{"formula": "ScZr4Pd5Pt10", "sg": "P4/mmm", "xc": "revTPSS", "density [g cm⁻³]": 15.20, "density of states at the Fermi level [per eV per atom]": 0.12}
{"formula": "CsSbTe4", "sg": "P-1", "xc": "r2SCAN+rVV10", "net magnetic moment μ [μB per atom]": 0.00}
{"formula": "KLa2Sc2Ru2As2O5", "sg": "I4/mmm", "xc": "r2SCAN meta-GGA", "density [g cm⁻³]": 6.17, "E_compound − E_competing phases [meV atom⁻¹]": -15, "cohesive energy [eV atom⁻¹]": 6.12, "density of states at the Fermi level [per eV per atom]": 0.12}
{"formula": "Sr2PtIn2As3", "sg": "P-6m2", "case": "(0001) surface", "xc": "r2SCAN meta-GGA", "work function φ [eV]": 4.52}
{"formula": "Li2Ba4SrGa2P4H2S2", "sg": "P21/c", "xc": "r2SCAN meta-GGA", "bulk elastic modulus [GPa]": 45}
{"formula": "CsCu2AsO4", "sg": "I-42d", "xc": "r2SCAN+U", "formation energy from the elements [eV atom⁻¹]": -1.26}
{"formula": "NbV3O8", "sg": "Cm", "xc": "Boltzmann equation in r2SCAN+U", "r2SCAN+U coherence fraction κ_C/(κ_P + κ_C) at 300 K [%]": 6, "mode-averaged phonon linewidth normalized by frequency at 300 K in r2SCAN with a Hubbard U correction [%]": 2.1}
{"formula": "Zr3GaB", "sg": "Pm-3m", "xc": "r2SCAN meta-GGA", "formation energy from the elements [eV atom⁻¹]": -0.44}
{"formula": "Ti4AlSiN2", "sg": "Pmma", "xc": "r2SCAN meta-GGA", "modulus of rigidity [GPa]": 128, "elastic modulus (E) [GPa]": 310}
{"formula": "Cs3TaO4(21-30)", "sg": "P63mc", "xc": "r2SCAN meta-GGA", "E_vac − E_VBM [eV]": 3.98}
{"formula": "Rh11VO18", "sg": "P-3", "xc": "r2SCAN+U", "modulus of rigidity [GPa]": 109, "elastic modulus (E) [GPa]": 285}
{"formula": "ZnAl4ON4", "sg": "Cmc21", "xc": "r2SCAN meta-GGA", "modulus of rigidity [GPa]": 110, "elastic modulus (E) [GPa]": 279}
{"formula": "MnB4 (manganese tetraboride)", "sg": "P63/mmc", "xc": "Meep, on r2SCAN", "WGP extinction ratio at 365 nm [dB]": 25.5, "optical transmission through the wire-grid polarizer (WGP) at 365 nm [%]": 67}
{"formula": "W12Si23Bi4As", "sg": "P4/nmm", "case": "gap: HSE06, wavelength: 365, period: 100, width: 30, height: 100", "xc": "Meep, on r2SCAN", "WGP extinction ratio at 365 nm [dB]": 31.2, "optical transmission through the wire-grid polarizer (WGP) at 365 nm [%]": 72}
{"formula": "Nb6IrSi(102)", "sg": "Pmna", "xc": "r2SCAN meta-GGA", "E_surf [J/m^2]": 2.52}
{"formula": "FeCoNi6(110)", "sg": "Fm-3m", "xc": "r2SCAN meta-GGA", "E_surf [J/m^2]": 2.62}